Computed values

At the hybrid DFT (HSE06) level, a pair made of a Li dopant on an Al site and a S dopant on a N site (Li_Al–S_N) in wurtzite AlN in P63mc, no. 186 (charge +1, spin 1, about Cs symmetry, nucleus: Al with 4 N at 1.87 to 1.89 Å, 1.89 Å from the atom with the most spin, mean of 4 alike) (remark: the isotropic part lacks core polarization) shows a smallest-magnitude principal component of A(²⁷Al) of -13.1 MHz, an intermediate-magnitude principal value of the ²⁷Al hyperfine tensor of -14.3 MHz and a principal ²⁷Al hyperfine coupling of largest magnitude of -14.5 MHz. At the hybrid DFT (HSE06) level, a vanadium dopant on an Al site in sapphire (Al2O3) (charge +1, spin 1/2, about C1 symmetry, nucleus: Al with 6 O at 1.85 to 1.96 Å, 3.28 Å from the atom with the most spin) (remark: the isotropic part lacks core polarization) shows a smallest-magnitude principal component of A(²⁷Al) of 8.62 MHz, an intermediate-magnitude principal value of the ²⁷Al hyperfine tensor of 8.87 MHz and a principal ²⁷Al hyperfine coupling of largest magnitude of 12.2 MHz.